Computed values

When an O atom (bonded to O and Si of the surface) of adsorbed atomic O on SiO2(0001) (α-quartz, 9.7 geminal silanols/nm²) (at a coverage of 0.70/nm²) is calculated with r2SCAN on r2SCAN+rVV10 geometries (remark: at best metastable, as a reacted form is lower; a bond of the surface opens), the Q_Bader of O (ground state) is -0.82 e.
When the Mg_Zn–Li_Zn complex in ZnGaInO4 in P2/m (row-ordered Ga/Zn, charge state -1) is calculated with DFT (r2SCAN), the net Bader charge of one oxygen atom located 1.4 Å from the centre of the defect is -1.37 e, the net Bader charge of one oxygen atom located 1.6 Å from the centre of the defect is -1.38 e, the q_Bader(O) averaged over 2 atoms 2.7 Å from the defect center is -1.33 e, the q_Bader(O) averaged over 2 atoms 2.8 Å from the defect center is -1.38 e, the q_Bader(Ga) averaged over 4 atoms 2.8 Å from the defect center is 1.92 e and the net Bader charge of one oxygen atom located 3.3 Å from the centre of the defect is -1.29 e.
When the Mo_Al defect in alpha-Al2O3 in R-3c (charge +3, atom: O with 1 Mo at 1.83 Å and 3 Al at 1.94 to 2.15 Å, 1.8 Å from the defect) is calculated with DFT (r2SCAN), the QTAIM atomic charge of O in the ground state is -1.27 e and the Bader charge difference Δq of O (defective minus pristine crystal) is 0.40 e.
When an O atom (in C2F3O2; bonded to C, and to Hf of the surface; one of 2 alike) of reacted CF3COOH (split into C2F3O2 (on Hf) and H (on O)) on surface-hydroxylated m-HfO2(-111) (2.3 OH_t and 2.3 OH_br per nm²) (at a coverage of 0.76/nm²) is calculated with r2SCAN on r2SCAN+rVV10 geometries (remark: other products may be lower), the Q_Bader of O (ground state) is -1.24 e, the Bader charge of O with the core hole (hole charge included) is -0.72 e and the extra electrons in the adsorbate's Bader volumes with the core hole relative to the ground state (overestimate of charge transfer) is 0.19.
We ran r2SCAN on r2SCAN+rVV10 geometries on an O atom (in C5O5W; bonded to C; O-C 1.14 Å) of reacted W(CO)6 (split into C5O5W (on Si) and CO (on Si)) on bare Si(100) in the p(2×2) buckled-dimer reconstruction (at a coverage of 0.85/nm²) (remark: other products may be lower; less sure, as electrons probably drifted into a level that the hole pulls down) and found that its Bader charge of O with the core hole (hole charge included) is -0.69 e and its extra electrons in the adsorbate's Bader volumes with the core hole relative to the ground state (overestimate of charge transfer) is 0.41.
We ran DFT (r2SCAN) on the Si_Zr–C_O complex in baddeleyite (ZrO2) (charge state +2, at the O site coordinated by 3 Zr at 2.05–2.16 Å) and found that its net Bader charge of one oxygen atom located 1.9 Å from the centre of the defect is -1.21 e, its net Bader charge of one oxygen atom located 2.0 Å from the centre of the defect is -1.25 e, its net Bader charge of one oxygen atom located 2.3 Å from the centre of the defect is -1.47 e, its net Bader charge of one oxygen atom located 2.4 Å from the centre of the defect is -1.49 e, its net Bader charge of one zirconium atom located 2.7 Å from the centre of the defect is 2.55 e and its net Bader charge of one oxygen atom located 2.7 Å from the centre of the defect is -1.48 e.
When the V_O–Al_Zr complex in ordered Hf0.5Zr0.5O2 in Pc (polar orthorhombic polymorph, (001) planes occupied alternately by hafnium and zirconium, defect of net charge +1 at the oxygen position 2.04 to 2.16 Å from 2 Zr and 2.13 Å from 1 Hf) is calculated with DFT (r2SCAN), the net Bader charge of one oxygen atom located 3.7 Å from the centre of the defect is -1.33 e, the net Bader charge of one hafnium atom located 3.9 Å from the centre of the defect is 2.65 e, the net Bader charge of one oxygen atom located 4.9 Å from the centre of the defect is -1.33 e, the q_Bader(O) averaged over 2 atoms 5.1 Å from the defect center is -1.33 e and the net Bader charge of one hafnium atom located 5.6 Å from the centre of the defect is 2.66 e.
We ran r2SCAN on r2SCAN+rVV10 geometries on a surface O atom (bonded to H and Al, and to Mo of the adsorbate; level with the adsorbate-free surface's top heavy atom) beside the adsorbed product of the step O-H* + MoO2Cl2 → O-MoO2Cl* + HCl on AlN(10-10) with one OH adsorbed at each top-layer Al site and one H at each top-layer N site (at a coverage of 1.08/nm²) (remark: the surface is metastable, as it has a lower form; the product may have lower forms) and found that its Q_Bader of O (ground state) is -1.49 e and its Bader charge of O with the core hole (hole charge included) is -0.91 e.
When Si on Y's site next to interstitial O in cubic Y2O3 in Ia-3 (charge -1, on the Y site with 6 O at 2.25 to 2.33 Å, atom: O with 1 Si at 1.63 Å and 3 Y at 2.28 to 2.30 Å, part of the defect) is calculated with DFT (r2SCAN), the QTAIM atomic charge of O in the ground state is -1.55 e and the Bader charge difference Δq of O (defective minus pristine crystal) is -0.08 e.
When the F_O defect in C-type Sc2O3 (charge state -1) is calculated with DFT (r2SCAN), the q_Bader(O) averaged over 4 atoms 3.1 Å from the defect center is -1.38 e, the q_Bader(O) averaged over 2 atoms 3.5 Å from the defect center is -1.38 e, the net Bader charge of one scandium atom located 3.9 Å from the centre of the defect is 2.07 e, the net Bader charge of one oxygen atom located 4.3 Å from the centre of the defect is -1.37 e, the net Bader charge of one scandium atom located 4.5 Å from the centre of the defect is 2.07 e and the net Bader charge of one scandium atom located 5.2 Å from the centre of the defect is 1.90 e.
When the V_Ga–Ge_Ga complex in monoclinic Ga2O3 (charge -2, on the Ga site with 4 O at 1.84 to 1.87 Å, atom: O with 2 Ga at 1.84 to 1.93 Å and 1 Ge at 1.94 Å, 1.8 Å from the defect) is calculated with DFT (r2SCAN), the QTAIM atomic charge of O in the ground state is -1.29 e and the Bader charge difference Δq of O (defective minus pristine crystal) is 0.01 e.
We ran DFT (r2SCAN) on F on O's site in α-quartz GeO2 in P3121 (charge +1, atom: O with 2 Ge at 1.72 to 1.78 Å, 2.8 Å from the defect) and found that its QTAIM atomic charge of O in the ground state is -1.23 e and its Bader charge difference Δq of O (defective minus pristine crystal) is 0.03 e.